Simulation summary

bare TiN(100), (benzene)(1,3-cyclohexadiene)ruthenium adsorbed on a full inhibitor layer of acetic acid (bound by AcOH → C2H3O2* + ½ H2; 5.6 per nm²), 1.78 nm² cell, gas at 10 Pa / transition-state theory on rev-vdW-DF2//r2SCAN+rVV10 (remark: not checked against measurements; with estimated vibrations) / lg θ<sub>eq</sub> for molecular adsorption at 250 °C, with no reactions considered -10.6
a-Al<sub>2</sub>O<sub>3</sub> with a surface OH coverage of 7.2 per nm², thiophene adsorbed, lateral cell area 1.11 nm², under 10 Pa of gas / transition-state theory on optB88-vdW//r2SCAN+rVV10 (remark: not checked against measurements; includes a surface proton's move; one patch of a glass that a learned potential made; the slab has a lower form) / lg θ<sub>eq</sub> for molecular adsorption at 250 °C, with no reactions considered -5.0
a-Si<sub>3</sub>N<sub>4</sub> surface bearing 4.3 NH<sub>2</sub> groups and 4.3 NH groups per nm², RuO4 adsorbed on a full inhibitor layer of benzenethiol (bound by PhSH + NH2* → C6H5S* + NH3; 3.4 per nm²), lateral cell area 1.16 nm², under 10 Pa of gas / transition-state theory on r2SCAN+rVV10 (remark: not checked against measurements; one patch of a glass that a learned potential made; the slab has a lower form; with estimated vibrations) / lg θ<sub>eq</sub> for molecular adsorption at 250 °C, with no reactions considered -8.6
a-SiO<sub>2</sub> with a surface OH coverage of 4.1 per nm², (2,4-dimethylpentadienyl)(ethylcyclopentadienyl)ruthenium adsorbed on a full inhibitor layer of trimethoxy(propyl)silane (bound by Si(nPr)(OMe)3 + H* → SiC5H13O2* + CH4O; 2.8 per nm²), less one molecule per cell,, lateral cell area 1.45 nm², under 10 Pa of gas / transition-state theory on r2SCAN+rVV10 (remark: not checked against measurements; one patch of a glass that a learned potential made; the slab has a lower form; with estimated vibrations) / lg θ<sub>eq</sub> for molecular adsorption at 250 °C, with no reactions considered -7.0
bare Ru(0001), HfCl4 adsorbed on a full inhibitor layer of ethanol (bound by EtOH → C2H5O* + ½ H2; 5.7 per nm²), 1.57 nm² cell, gas at 10 Pa / transition-state theory on r2SCAN+rVV10 (remark: not checked against measurements; it binds more strongly between the inhibitors; with estimated vibrations) / lg θ<sub>eq</sub> for molecular adsorption at 250 °C, with no reactions considered -11.3
clean W(110), HfCl4 adsorbed on a full inhibitor layer of 1-hexyne (bound by BuCCH → C6H9* + ½ H2; 5.4 per nm²), less one molecule per cell,, lateral cell area 1.48 nm², under 10 Pa of gas / transition-state theory on r2SCAN+rVV10 (remark: not checked against measurements; with estimated vibrations) / lg θ<sub>eq</sub> for molecular adsorption at 250 °C, with no reactions considered -9.6
a-HfO<sub>2</sub> with a surface OH coverage of 6.7 per nm², benzoic acid adsorbed, lateral cell area 1.19 nm², under 10 Pa of gas / transition-state theory on ωB97M-V//r2SCAN+rVV10 (remark: not checked against measurements; one patch of a glass that a learned potential made) / lg θ<sub>eq</sub> for molecular adsorption at 250 °C, with no reactions considered 0.0
clean Cu(111), H2 adsorbed on a full inhibitor layer of methanesulfonic acid (bound by MeSO3H → CH3SO3* + ½ H2; 5.4 per nm²), lateral cell area 1.48 nm², under 10 Pa of gas / transition-state theory on rev-vdW-DF2//r2SCAN+rVV10 (remark: r2SCAN+rVV10 missed its lab check on layers' densities and losses) / lg θ<sub>eq</sub> for molecular adsorption at 250 °C, with no reactions considered -12.2